Formula, Space group, Case, Method, Remark, Result
gas-phase reaction GaCl2(O2CH) → GaHCl2 + CO2, -, -, CCSD(T)//PBE0-D3(BJ), not checked against measurements, Δ‡H at 298 K (one step) 167.5 kJ/mol
Ge, -, "pair made of a substitutional P atom and a substitutional P atom, minimum-energy configuration at every charge state", HSE06, the pair may not be bound, "lowest of the three principal elastic dipole components, charge +1, Fermi level pinned to the VBM (positive = lattice dilation) -5.4 eV; intermediate principal value of the elastic dipole tensor (positive = expansive) for charge state +1, Fermi level at the VBM -5.4 eV; largest elastic dipole eigenvalue at charge +1, Fermi energy at the valence-band maximum (positive if the lattice expands) 5.1 eV"
SiO adsorbed on Si-terminated tetragonal MoSi2(112) precovered with 14.5 O per nm², -, 1.24 nm² cell, rev-vdW-DF2, "this method missed its lab check on clean surfaces; the surface itself rearranges; the layer rearranges into a higher form than its reference, and a lower one may exist; the layer has a lower arrangement that the search missed; may include a further rebuilding of the surface", "chemisorption or physisorption energy (negative if bound) -1.32 eV; change in adsorbate binding energy from the clean surface (positive = weakened, negative = strengthened) 1.13 eV"
singly coordinated O bonded to one Hf near the a-HfO₂/monolayer WS₂ interface, -, "1.4 Å into the amorphous HfO2 from interface 1, total charge 0, reaction: O-H + H′2 → O-H′ + HH′", HSE06+D3(BJ), one path at one site in one model; not checked against measurements, E(initial) w.r.t. isolated passivated site (q = 0) + gas-phase H₂ -0.07 eV; energy of the activated complex (ref. charge-neutral passivated site alone and free H₂) 1.56 eV; final-state energy minus the summed energies of the separate neutral passivated site and gas-phase H₂ molecule 0.00 eV
gaseous GaCl2(NEt2), -, name: dichloro(diethylamido)gallium, ωB97X-D3(BJ), -, Hirshfeld partial charge on gallium 0.52 e; partial charge per Cl atom (Hirshfeld) -0.21 e; NEt2 ligand charge (Hirshfeld) -0.10 e
a-InGaZnO (In:Ga:Zn = 1:4:1), -, "O atom (bonded to 1 In and 2 Ga; 2.86 Å from the defect) at interstitial H (charge -1; as H on metal; nearest metals Zn at 1.6 Å, Ga at 1.8 Å, Ga at 2.7 Å, Ga at 3.4 Å and Ga at 3.4 Å)", LAK on r²SCAN geometries, such values missed their lab check; a learned potential made the glass; usually not the lowest form at this charge, nuclear quadrupole coupling constant C_Q of ¹⁷O 5.24 MHz
gas-phase dissociation Ti(iPr)(OMe)3⁻ → Ti(OMe)3 + iPr⁻, -, -, ωB97M-V//ωB97X-D3(BJ), not checked against measurements, dissociation energy (T = 0 K) 2.73 eV
"otherwise clean 2×1 surface of fully strained Si₀.₅Ge₀.₅(001) on Si, in-plane strain −2.0%", -, "reaction Cl* + H* → HCl(g) (recombinative desorption) at neighbouring atoms of two dimers in one row (Si-Cl and Ge-H), surface supercell of 2.36 nm²", r²SCAN+rVV10, one random arrangement of the alloy; the saddle may be that of another motion, zero-point vibrational energy correction to the barrier height -0.04 eV
OH-terminated a-InGaZnO₄ (rearranged) after substitution of F for 6.9 OH per nm², -, cell area 1.16 nm², r²SCAN+rVV10, one patch of a glass that a learned potential made, "⟨q_Bader⟩, added F, CN_Zn = 2 -0.74 e; r(F-Zn), average bond length for added F atoms bonded to 2 Zn 1.931 Å"
a free-standing (001) film of 6 cation layers cut from polar orthorhombic (Pca21) HfO2, -, "polar axis c, with 1 × (O replaced by N on the positive face and H⁺ added on the negative face) per 26 Å² cell", LDA on r²SCAN+rVV10 geometries, not checked against measurements; sensitive to the arrangement of H, "difference in vacuum energy level, positively poled face minus negatively poled face 0.54 eV"
an isolated pair of neutral Sr and Bi atoms, -, "lowest electronic state found, spin-unrestricted", scalar-relativistic r²SCAN, -, number of unpaired electrons (nα − nβ) at r = 1.5 Å 1; number of unpaired electrons (nα − nβ) at r = 1.6 Å 1; number of unpaired electrons (nα − nβ) at r = 1.8 Å 1; number of unpaired electrons (nα − nβ) at r = 2 Å 1; number of unpaired electrons (nα − nβ) at r = 2.2 Å 1; number of unpaired electrons (nα − nβ) at r = 2.4 Å 1
step in which adsorbed NH₃ and adsorbed O react to give adsorbed NH₂ and adsorbed OH on Ru(0001), -, -, harmonic transition-state theory on r²SCAN+rVV10//rev-vdW-DF2, the same calculation in rev-vdW-DF2 missed its lab check on barriers, "log10(kf/s⁻¹) at 200 °C, per site at unit coverages 0.3; log10(kf/s⁻¹) at 300 °C, per site at unit coverages 2.4; log10(kf/s⁻¹) at 400 °C, per site at unit coverages 3.9; log₁₀(k_−1/s⁻¹), reverse step, per site with θ = 1 for each reacting adsorbate, T = 300 °C 7.6"
"bare Si(100), with buckled dimers (p(2×2))", -, "O atom (bonded to C; 4.1 Å above the adsorbate-free surface's top heavy atom) of intact adsorbed Mo(CO)6, coverage 0.85 per nm²", r²SCAN on r²SCAN+rVV10 geometries, "at best metastable, as a reacted form is lower; less sure, as electrons probably drifted into a level that the hole pulls down", Bader charge of O with the core hole (hole charge included) -0.68 e; increase in the adsorbate's Bader electron population with the core hole (an overestimate of the charge transfer) 0.33
reaction Rh(acac)(CO)2* → Rh(CH3C(O)CHC(CH2)O)(CO)2* + H* on Rh(111) precovered with 10.2 H per nm², -, "1.57 nm² cell, acac: acetylacetonate", rev-vdW-DF2, this method missed its lab check on clean surfaces' barriers, "ETS − EIS, with the adsorbed reactant as initial state 0.43 eV; transition-state energy referenced to the vapor-phase reactant -2.48 eV; ΔΔE_TS (covered − clean, each vs. gas phase) 0.44 eV"
"Al substituting for In, with H added, near the a-HfO₂/a-In₂O₃ interface", -, distance from interface 1 into the amorphous In₂O₃: 0.3 Å, HSE06, one site in one model; not checked against measurements, "dissociation energy for release of a free H atom, EF = E_VBM of a-In₂O₃ 5.44 eV; dissociation energy for release of a free H atom, EF at midgap of a-In₂O₃ 4.42 eV; Eb(H) at EF = EC of a-In₂O₃ (vs. free H atom, Eb > 0 means bound) 3.40 eV"
amorphous In-Ga-Zn oxide (In:Ga:Zn = 1:1:4), -, "O atom (bonded to 2 In and 2 Zn; 2.76 Å from the defect) at an O vacancy (charge +2; the missing O was bonded to 1 In, 1 Ga and 1 Zn; nearest metals In at 2.3 Å, Zn at 2.5 Å, Ga at 2.7 Å, In at 3.4 Å and In at 3.5 Å)", HSE06 on r²SCAN geometries, such values missed their lab check; a learned potential made the glass, nuclear quadrupole coupling constant C_Q of ¹⁷O 3.08 MHz
wurtzite GaN, P63mc, "Ti on Ga's site, charge 0, spin 1/2, about Cs symmetry, nucleus: N with 3 Ga at 1.94 Å and 1 Ti at 2.04 Å, 2.04 Å from the atom with the most spin", HSE06, -, net p-electron spin within the atom's projector augmented-wave sphere -0.003 electrons
extra Bi atom in organosilicate glass (SiCOH) with CH₂ as a quarter of its bridges, -, "cell average, taking the minimum-energy configuration from each cell", HSE06 on r²SCAN geometries, not checked against measurements; the glass is a bond-switching model; inside a band, (+3/+2) thermodynamic transition level above the valence band edge -0.05 eV
YF₃(010), -, "reaction Y(hfac)* + F* + Hhfac(g) → Y(hfac)2* + HF(g) at a top Y atom (originally bonded to 8 F), cell area 1.66 nm²", ωB97M-V//r²SCAN+rVV10, not checked against measurements; a state may be metastable, reaction energy of ligand uptake -0.30 eV
amorphous Si₃N₄ surface with 4.3 NH₂ nm⁻² and 4.3 NH nm⁻², -, "reaction [CHO2]* + Mo(CO)6 → [CHO2]Mo(CO)5* + CO at a full inhibitor layer of HCOOH (bound by HCOOH + NH2* → CHO2* + NH3; 4.3 per nm²), supercell area of 1.16 nm²", r²SCAN+rVV10, not checked against measurements; its edge-sharing tetrahedra may be unusually reactive; one patch of a glass that a learned potential made; the slab has a lower form, energy change of reaction from isolated reactants to adsorbed products 0.28 eV
sulfur at the Σ27 (115)[11̄0] symmetric tilt boundary in face-centered cubic copper, -, one segregated atom for every 1.00 nm² of boundary, RPBE, the same calculation in r2SCAN missed its lab check, min E_seg vs. substitutional solute in bulk Cu (E_seg < 0: segregation favored) -0.27 eV
α-quartz O₂Si, -, "pair made of Hf incorporated on the Si sublattice and C incorporated on the Si sublattice, charge 0, C1 symmetry, atom: the defect's C, with 4 O as neighbours", r2SCAN, the structure may be metastable in r2SCAN, single-atom spring constant k_max along the stiffest direction with all other atoms clamped 43.9 eV/Å²; intermediate principal value of the onsite force-constant tensor Φii (all other atoms clamped) 39.2 eV/Å²; minimum principal value of the onsite force-constant tensor Φii (all other atoms clamped) 35.8 eV/Å²
the reaction CH2CN* + O* → CHCN* + OH* on Ni(111), -, -, harmonic transition-state theory on RPBE//rev-vdW-DF2, -, "log10(kf/s⁻¹) at 200 °C, per site at unit coverages -0.8; log10(kf/s⁻¹) at 300 °C, per site at unit coverages 1.5; log10(kf/s⁻¹) at 400 °C, per site at unit coverages 3.2; log₁₀(k_−1/s⁻¹), reverse step, per site with θ = 1 for each reacting adsorbate, T = 300 °C 5.0"
AlAs, -, "C incorporated on the As sublattice, net charge -1 e", PBEsol, -, radial distance R of the 4 nearest Al atoms from C 2.02 Å; C–Al stretching force constant for the 4 nearest Al neighbors 6.7 eV/Å²
adsorbed ruthenium cluster of 2 atoms on the clean Ta-terminated θ-TaN(0001) surface, -, most stable flat-lying geometry, PBEsol, -, "smallest Ru-Ru separation within the cluster 2.98 Å; minimum distance to surface Ta atoms 2.44 Å; net Bader charge of the cluster -1.50 e; μ_spin(cluster), Hirshfeld 0.0 μ_B; cluster/support interaction energy with the isolated cluster kept at its adsorbed geometry (positive for attraction) 13.64 eV"
Mo, "Im3̄m, No. 229", "P–vacancy complex, P coordinated by 14 Mo, vacancy formation energy included, P from PH₃ releasing H₂", r2SCAN, not checked against measurements, solution energy E_sol excluding zero-point energy 0.08 eV; ZPE-corrected solution energy -0.13 eV
Al segregant at the N-terminated Mo(110)/TiN(111) coincidence interface, -, "one solute atom per 0.98 nm², with TiN strained 0.2% and -2.7% to fit a 14:13 surface-cell match at 0.8° rotation", r2SCAN, "not checked against measurements; an idealized interface, with no sites tried inside the TiN; the fracture surfaces are metastable", "E_seg^FS, solute from a bulk substitutional site in Mo to the Mo fracture surface (negative = binding) -1.08 eV"
C, Fd-3m, "Ce on C's site, neutral", r²SCAN + T-matrix and Boltzmann transport, this method missed its lab check, "defect concentration giving ΔκL/κL,0 = −10% at 300 K 1.2e+18 cm⁻³; defect concentration giving ΔκL/κL,0 = −50% at 300 K 1.5e+19 cm⁻³"
"aqueous conversion of [Cd(C6H5O7)(H2O)5]⁻ (capped trigonal prismatic, singlet, ligand bound by 1 alcohol OH and 1 carboxyl O, protonated at coordinated alcohol O) to [Cd(C6H5O7)(H2O)3]⁻ (octahedral, singlet, ligand bound by 1 alcohol OH and 2 carboxyl O, protonated at coordinated alcohol O)", -, "balanced by liquid water; ligand, in any protonation state: citrate", PBE0-D3(BJ)/SMD//B3LYP-D4 with no outer waters, not checked against measurements, standard-state Gibbs free energy change (25 °C) -16.0 kJ/mol
a-InGaZnO (In:Ga:Zn = 5:1:6), -, "O atom (neighbours Ga at 1.98 Å (which has 4 O), Zn at 2.05 Å (4 O), In at 2.16 Å (5 O), In at 2.18 Å (5 O); 2.38 Å from the defect) at an O vacancy holding one H (charge +1; as H on metal; the missing O was bonded to 1 In, 1 Ga and 2 Zn; nearest metals Ga at 1.8 Å, Zn at 2.0 Å, In at 2.1 Å, Zn at 2.7 Å and Zn at 3.0 Å)", r2SCAN, such values missed their lab check; a learned potential made the glass, nuclear quadrupole coupling constant C_Q of ¹⁷O -1.67 MHz; EFG asymmetry parameter η 0.63
beta-ZrSi, Cmcm, "r2SCAN structure, axes c < a < b", LAK + Boltzmann transport with a constant mean free path, not checked against measurements, "Δρ⊥/ρ0 (orbital, averaged over three axes, Bλ = 100 T·nm) 2.2 %; Δρ⊥/ρ0 (orbital, averaged over three axes, Bλ = 1000 T·nm) 61 %; orbital contribution to the longitudinal magnetoresistance at Bλ = 100 T nm, averaged over x, y and z 1.5 %; orbital contribution to the longitudinal magnetoresistance at Bλ = 1000 T nm, averaged over x, y and z 26 %"
bare TiN(100) surface, -, "bis(ethylcyclopentadienyl)ruthenium adsorbed on a full inhibitor layer of pivalic acid (bound by tBuCOOH → C5H9O2* + ½ H2; 3.9 per nm²), supercell area of 1.78 nm²", rev-vdW-DF2//r²SCAN+rVV10, not checked against measurements; its electronic state is in doubt; the reference layer relaxed to a lower form, molecular adsorption energy (negative if bound) -0.47 eV